First-principles data

InGa2N3 in P3m1, +1.2% biaxial strain in the (0001) plane / PBEsol+D3(BJ) / strain energy per atom: 3.651 meV per atom / avg. in-plane stress (+ = tension): 3.773 GPa